DFT results

Q: What does DFT-PBEsol give for a film, in (001) orientation, of AlGaSc (thickness: approx. 8 Å, indexing: ordered cell)?
A: The D(E) averaged from about 0.2 eV below to about 0.2 eV above E<sub>F</sub> is 0.631 states/eV per atom.

Q: What does DFT-r2SCAN give for the (110) surface of ScCoCuIn (F-43m) (8.8 Å film) (remark: doubtful: it includes the strain energy of another functional's geometry)?
A: The surface energy per unit area is 1.51 J m-2.

Q: What does PET-OMat-S (machine-learned potential) give for Cd replacing Gd (Cd<sub>Gd</sub>) in M'-TaGdO<sub>4</sub> (1 in every 4 substituted)?
A: The substitutional energy is 7.73 eV.

Q: What does DFT-HSE06 give for a neutral vacancy on the Mg sublattice (V<sub>Mg</sub>) (6-fold site) in Ni<sub>4</sub>Mg<sub>3</sub>P<sub>4</sub> (C2/m, monoclinic) (periodic cell with 33 atoms)?
A: The D(E) averaged from about 0.4 eV below to about 0.4 eV above E<sub>F</sub> is 0.292 states/eV per atom.